Computed values

With PBEsol, we obtain for In incorporated on the Sb sublattice (InSb) in hexagonal Sc4CuC2Sb (No. 187) (1/4 substitution) a substitution energy E_sub of 0.6 eV.
Calculations on Cu incorporated on the Ag sublattice (CuAg) (site 2 of 2) in tetragonal Ag3SnSe4 (No. 121) (1/12 substitution) with r²SCAN yield a substitution energy E_sub of -0.3 eV.
With LDA, we obtain for Ge incorporated on the Pb sublattice (GePb) (site 1 of 3) in trigonal MgPb3Sn2S6 (No. 156) (1/9 substitution) (remark: doubtful: it includes the strain energy of another functional's geometry) a substitution energy E_sub of 1.0 eV.
With r2SCAN+SOC, we obtain for Nb incorporated on the Zr sublattice (NbZr) (11-fold site) in trigonal Zr6AuBi2 (No. 157) (1/18 substitution) (remark: doubtful: it includes the strain energy of another functional's geometry) a substitution energy E_sub of 1.2 eV.
Calculations on Hg incorporated on the Zn sublattice (HgZn) in orthorhombic SrZn2O3 (No. 71) (1/18 substitution) with PBEsol yield a substitution energy E_sub of 3.0 eV.
With HSE06, we obtain for Zr incorporated on the Hf sublattice (ZrHf) (next to 9 Au and 1 Pd) in tetragonal Hf2PdAu3 (No. 99) (1/8 substitution) a substitution energy E_sub of 0.0 eV.
Calculations on Bi incorporated on the Zr sublattice (BiZr) in monoclinic zirconium trisulphide (No. 11) (1/8 substitution) with PET-OMat-S+D3(BJ) (machine-learned potential) yield a substitution energy E_sub of 5.1 eV.
With r²SCAN, we obtain for La substituting for Y in YCuSi (P63/mmc) (1 in 8) a substitution energy E_sub of 0.4 eV.
With PBEsol, we obtain for Cr incorporated on the Ca sublattice (CrCa) in triclinic CaGe2O5 (1/4 substitution) a substitution energy E_sub of 5.1 eV.
With LDA, we obtain for Cl incorporated on the C sublattice (ClC) (site 1 of 4) in trigonal Hf5ZrC4N2 (No. 156) (1/16 substitution) (remark: doubtful: it includes the strain energy of another functional's geometry) a substitution energy E_sub of 2.2 eV.
Calculations on W incorporated on the Sc sublattice (WSc) in hexagonal scandium monosulphide (No. 194) (1/18 substitution) with HSE06 (remark: doubtful: it includes the strain energy of another functional's geometry) yield a substitution energy E_sub of 4.1 eV.
Calculations on Cd incorporated on the Cu sublattice (CdCu) in tetragonal La4CuZn (No. 123) (1/4 substitution) with MACE-MPA-0 (machine-learned potential) yield a substitution energy E_sub of -0.3 eV.
Calculations on Pt incorporated on the Ag sublattice (PtAg) in tetragonal BaAgIn6 (No. 123) (1/4 substitution) with PBEsol (remark: doubtful) yield a substitution energy E_sub of -1.1 eV.
With HSE06, we obtain for Si substituting for As (next to 6 Hf) in Hf3ZrBi2As2 (P3m1) (1 in 8) a substitution energy E_sub of 0.7 eV.
Calculations on Bi incorporated on the Sn sublattice (BiSn) in perovskite cadmium metastannate (1/8 substitution) with r2SCAN+D3(BJ)-ATM yield a substitution energy E_sub of 3.2 eV.
With SevenNet-l3i5 (machine-learned potential), we obtain for P substituting for Se (3-fold site) in Sb3Se4 (R-3m) (1 in 16) (remark: doubtful: it includes the strain energy of another functional's geometry) a substitution energy E_sub of 0.3 eV.